{"compound": "one Hf atom on free-standing monolayer 1T-SnS2 with one S vacancy in the upper face", "method": "rev-vdW-DF2 on r²SCAN+rVV10 geometries", "remark": "the same calculation in r2SCAN+rVV10 missed its lab check; may not be converged; the highest hop lies on one face, not in the crossing", "saddle-point energy for passing through, measured from the free-atom limit [eV]": -6.24, "energy of the penetration transition state referenced to the adatom on the pristine sheet [eV]": 0.63}
{"compound": "one Re atom on free-standing monolayer 1H-MoS2 with a 21.8° tilt boundary of pentagons and heptagons, with Mo-Mo bonds", "method": "r²SCAN+rVV10", "remark": "this method missed its lab check; the saddle is unconfirmed; a second code binds it more weakly", "saddle-point energy for passing through, measured from the free-atom limit [eV]": -5.42}
{"compound": "one F atom on free-standing pristine monolayer 1H-WS2", "method": "HSE06-D3(BJ) on r²SCAN+rVV10 geometries", "remark": "r2SCAN+rVV10 missed the one such barrier measured; partly strain, at r2SCAN+rVV10's lattice constant", "E(TS) − E(sheet) − E(free atom) for passage through the sheet [eV]": 2.58, "energy relative to ½ F2 (at the transition state for passing through) [eV]": 3.34}
{"compound": "single Mn atom on freestanding monolayer h-BN with one N vacancy", "method": "RPBE on r²SCAN+rVV10 geometries", "remark": "the same calculation in r2SCAN+rVV10 missed its lab check; the top is a crossing of two electronic states", "saddle-point energy for passing through, measured from the free-atom limit [eV]": 0.36, "energy of the penetration transition state referenced to the adatom on the pristine sheet [eV]": 0.29}
{"compound": "single Ti atom on suspended single-layer 1H-MoS2 with one V_S in the top face", "method": "HSE06+rVV10 on r²SCAN+rVV10 geometries", "remark": "the same calculation in r2SCAN+rVV10 missed its lab check; the top is a crossing of two electronic states", "saddle-point energy for passing through, measured from the free-atom limit [eV]": -0.46, "energy of the penetration transition state referenced to the adatom on the pristine sheet [eV]": 1.77}
{"compound": "single Sr atom on free-standing graphene with a 3-atom vacancy cluster (trivacancy)", "method": "HSE06+rVV10 on r²SCAN+rVV10 geometries", "remark": "the same calculation in r2SCAN+rVV10 missed its lab check; the saddle is unconfirmed", "saddle-point energy for passing through, measured from the free-atom limit [eV]": -1.46, "energy of the penetration transition state referenced to the adatom on the pristine sheet [eV]": -0.45}
{"compound": "one Zr atom on free-standing monolayer 1T-PtSe2 with one Se vacancy in the upper face", "method": "r²SCAN+rVV10", "remark": "this method missed its lab check; may not be converged", "saddle-point energy for passing through, measured from the free-atom limit [eV]": -3.91, "transition-state energy of through-layer migration, bulk zirconium as reference [eV]": 2.05, "energy of the penetration transition state referenced to the adatom on the pristine sheet [eV]": -0.31}
{"compound": "lone zirconium (Zr) atom on free-standing monolayer hexagonal BN with a single B vacancy whose 3 surrounding atoms are O-substituted", "method": "r²SCAN+rVV10", "remark": "this method missed its lab check; the highest hop lies on one face, not in the crossing", "saddle-point energy for passing through, measured from the free-atom limit [eV]": -0.04, "transition-state energy of through-layer migration, bulk zirconium as reference [eV]": 5.92, "energy of the penetration transition state referenced to the adatom on the pristine sheet [eV]": 0.98}
{"compound": "one Mo atom on free-standing monolayer 1H-MoS2 with a vacancy of one Mo and three of its S neighbours (cut from the upper face)", "method": "HSE06+rVV10 on r²SCAN+rVV10 geometries", "remark": "the same calculation in r2SCAN+rVV10 missed its lab check; a lower path may be missing", "saddle-point energy for passing through, measured from the free-atom limit [eV]": -5.58, "energy of the penetration transition state referenced to the adatom on the pristine sheet [eV]": -4.37}
{"compound": "single molybdenum adatom on suspended monolayer GaSe without defects", "method": "RPBE on r²SCAN+rVV10 geometries", "remark": "the same calculation in r2SCAN+rVV10 missed its lab check; the top is a crossing of two electronic states", "saddle-point energy for passing through, measured from the free-atom limit [eV]": 0.05}
{"compound": "single sodium atom on free-standing graphene with a C monovacancy under a 6% biaxial tensile strain", "method": "r²SCAN+rVV10", "remark": "this method missed its lab check; the saddle is unconfirmed", "saddle-point energy for passing through, measured from the free-atom limit [eV]": 0.47, "transition-state energy of through-layer migration, bulk sodium as reference [eV]": 1.60, "energy of the penetration transition state referenced to the adatom on the pristine sheet [eV]": 1.97}
{"compound": "Al adatom on free-standing graphene with a F-passivated six-atom pore (one ring missing), one F on each of the 6 rim atoms", "method": "HSE06+rVV10 on r²SCAN+rVV10 geometries", "remark": "the same calculation in r2SCAN+rVV10 missed its lab check", "saddle-point energy for passing through, measured from the free-atom limit [eV]": -0.36, "energy of the penetration transition state referenced to the adatom on the pristine sheet [eV]": 0.78}
{"compound": "single iron adatom on suspended monolayer InSe without defects", "method": "rev-vdW-DF2 on r²SCAN+rVV10 geometries", "remark": "the same calculation in r2SCAN+rVV10 missed its lab check; may not be converged", "saddle-point energy for passing through, measured from the free-atom limit [eV]": -1.70}
{"compound": "one Ta atom on free-standing monolayer 1T-ZrS2 with one S vacancy in the upper face", "method": "HSE06+rVV10 on r²SCAN+rVV10 geometries", "remark": "the same calculation in r2SCAN+rVV10 missed its lab check; may not be converged", "saddle-point energy for passing through, measured from the free-atom limit [eV]": -3.92, "energy of the penetration transition state referenced to the adatom on the pristine sheet [eV]": 1.76}
{"compound": "isolated Se atom on suspended pristine monolayer h-BN", "method": "RPBE-D3(0) on r²SCAN+rVV10 geometries", "remark": "r2SCAN+rVV10 missed the one such barrier measured; bonds of the sheet break open; partly strain, at r2SCAN+rVV10's lattice constant", "E(TS) − E(sheet) − E(free atom) for passage through the sheet [eV]": 6.63}
{"compound": "one N atom on free-standing monolayer h-BN with a single B vacancy", "method": "HSE06-D3(BJ) on r²SCAN+rVV10 geometries", "remark": "r2SCAN+rVV10 missed the one such barrier measured; changing places with one of the sheet's atoms may be far easier; partly strain, at r2SCAN+rVV10's lattice constant", "E(TS) − E(sheet) − E(free atom) for passage through the sheet [eV]": -8.02, "energy relative to ½ N2 (at the transition state for passing through) [eV]": -3.15, "energy relative to an adatom on the pristine sheet (at the transition state for passing through) [eV]": -7.82}
{"compound": "single In atom on free-standing ML 1T-HfSe2 with a top-bottom Se vacancy pair at the shortest possible separation", "method": "HSE06+rVV10 on r²SCAN+rVV10 geometries", "remark": "the same calculation in r2SCAN+rVV10 missed its lab check; may not be converged; the empty opening is metastable", "saddle-point energy for passing through, measured from the free-atom limit [eV]": -1.67, "energy of the penetration transition state referenced to the adatom on the pristine sheet [eV]": 0.52}
{"compound": "one V atom on defect-free freestanding single-layer 1H-WS2", "method": "r²SCAN+rVV10", "remark": "this method missed its lab check", "saddle-point energy for passing through, measured from the free-atom limit [eV]": 1.20, "transition-state energy of through-layer migration, bulk vanadium as reference [eV]": 6.11}
{"compound": "one C atom on free-standing monolayer h-BN with a single B vacancy", "method": "RPBE-D3(0) on r²SCAN+rVV10 geometries", "remark": "r2SCAN+rVV10 missed the one such barrier measured; partly strain, at r2SCAN+rVV10's lattice constant", "E(TS) − E(sheet) − E(free atom) for passage through the sheet [eV]": -13.02}
{"compound": "single K atom on suspended single-layer 1H-NbS2 with one V_S in the top face", "method": "RPBE on rev-vdW-DF2 geometries", "remark": "the same calculation in r2SCAN+rVV10 missed its lab check", "saddle-point energy for passing through, measured from the free-atom limit [eV]": 3.22, "energy of the penetration transition state referenced to the adatom on the pristine sheet [eV]": 6.39}
{"compound": "one Ta atom on free-standing monolayer 1H-MoSe2 with one Se vacancy in the upper face", "method": "HSE06+rVV10 on r²SCAN+rVV10 geometries", "remark": "the same calculation in r2SCAN+rVV10 missed its lab check; the path crosses beside the opening", "saddle-point energy for passing through, measured from the free-atom limit [eV]": -2.23, "energy of the penetration transition state referenced to the adatom on the pristine sheet [eV]": 0.16}
{"compound": "individual Fe atom on a free-standing 1H-TaS2 monolayer in which O occupies one S site of the upper S plane", "method": "rev-vdW-DF2", "remark": "the same calculation in r2SCAN+rVV10 missed its lab check; the path crosses beside the opening", "saddle-point energy for passing through, measured from the free-atom limit [eV]": -2.08, "transition-state energy of through-layer migration, bulk iron as reference [eV]": 2.95, "energy of the penetration transition state referenced to the adatom on the pristine sheet [eV]": 2.25}
{"compound": "isolated K atom on substrate-free 1H-MoSe2 single layer with a through-thickness Se divacancy, one Se atom missing from each face at the same lateral site", "method": "rev-vdW-DF2 on r²SCAN+rVV10 geometries", "remark": "the same calculation in r2SCAN+rVV10 missed its lab check; the highest hop lies on one face, not in the crossing", "saddle-point energy for passing through, measured from the free-atom limit [eV]": 2.85, "energy of the penetration transition state referenced to the adatom on the pristine sheet [eV]": 4.12}
{"compound": "isolated Mn atom on substrate-free 1H-MoSe2 single layer with a through-thickness Se divacancy, one Se atom missing from each face at the same lateral site", "method": "RPBE on r²SCAN+rVV10 geometries", "remark": "the same calculation in r2SCAN+rVV10 missed its lab check; the top is a crossing of two electronic states", "saddle-point energy for passing through, measured from the free-atom limit [eV]": -0.33, "energy of the penetration transition state referenced to the adatom on the pristine sheet [eV]": -0.16}
{"compound": "single Li atom on suspended single-layer GaS with one V_S in the top face", "method": "HSE06+rVV10 on r²SCAN+rVV10 geometries", "remark": "the same calculation in r2SCAN+rVV10 missed its lab check", "saddle-point energy for passing through, measured from the free-atom limit [eV]": -0.56, "energy of the penetration transition state referenced to the adatom on the pristine sheet [eV]": 0.62}
{"compound": "lone iron atom on a free-standing one-layer 1T-PtS2 membrane with one missing S atom in the top face", "method": "rev-vdW-DF2 on r²SCAN+rVV10 geometries", "remark": "the same calculation in r2SCAN+rVV10 missed its lab check", "saddle-point energy for passing through, measured from the free-atom limit [eV]": -2.26, "energy of the penetration transition state referenced to the adatom on the pristine sheet [eV]": 0.04}
{"compound": "one Li atom on free-standing graphene with a six-atom hole (one ring) whose 6 rim atoms each carry one H", "method": "rev-vdW-DF2 on r²SCAN+rVV10 geometries", "remark": "the same calculation in r2SCAN+rVV10 missed its lab check", "saddle-point energy for passing through, measured from the free-atom limit [eV]": -0.07, "energy of the penetration transition state referenced to the adatom on the pristine sheet [eV]": 1.24}
{"compound": "single tantalum adatom on suspended monolayer InSe without defects", "method": "HSE06+rVV10 on r²SCAN+rVV10 geometries", "remark": "the same calculation in r2SCAN+rVV10 missed its lab check; the atom pulls one of the sheet's from its place", "saddle-point energy for passing through, measured from the free-atom limit [eV]": -3.42}
{"compound": "one Rh atom on free-standing single-layer 1T-PtSe2 with one Pt atom removed", "method": "RPBE on r²SCAN+rVV10 geometries", "remark": "the same calculation in r2SCAN+rVV10 missed its lab check; may not be converged", "saddle-point energy for passing through, measured from the free-atom limit [eV]": -2.42, "energy of the penetration transition state referenced to the adatom on the pristine sheet [eV]": 0.07}
{"compound": "Mg adatom on a free-standing h-BN monolayer with a 21.8° 5-7 grain boundary with N-N bonds", "method": "r²SCAN+rVV10", "remark": "this method missed its lab check; the highest hop lies on one face, not in the crossing", "saddle-point energy for passing through, measured from the free-atom limit [eV]": 1.54, "transition-state energy of through-layer migration, bulk magnesium as reference [eV]": 3.35, "energy of the penetration transition state referenced to the adatom on the pristine sheet [eV]": 1.68}
{"compound": "one Hf atom on defect-free freestanding single-layer 1H-MoSe2", "method": "rev-vdW-DF2 on r²SCAN+rVV10 geometries", "remark": "the same calculation in r2SCAN+rVV10 missed its lab check; the top is a crossing of two electronic states; a lower path may be missing; the highest hop lies on one face, not in the crossing", "saddle-point energy for passing through, measured from the free-atom limit [eV]": -1.84}
{"compound": "Cr single atom on pristine 1T-phase ZrS2 monolayer, free-standing", "method": "r²SCAN+rVV10", "remark": "this method missed its lab check; may not be converged", "saddle-point energy for passing through, measured from the free-atom limit [eV]": 0.39, "transition-state energy of through-layer migration, bulk chromium as reference [eV]": 4.14}